DFT results

| compound | symmetry | case | method | magnetic moment per atom [μB per atom] |
|---|---|---|---|---|
| CoNiCu | P4/nmm | - | r2SCAN+SOC | 0.78 |
| Ir2RhAl8 | - | (001) film, about 11 Å thick (on the ordered crystal's own axes), with Ti for the outermost Al | HSE06 | 0.22 |
| HfMnIr2 | Fm-3m | (110) surface, 8.9 Å film | r2SCAN+rVV10 | 1.11 |
| Ag2CrO2 | - | (10-10) slab, thickness: approx. 10 Å | vdW-DF-cx | 0.52 |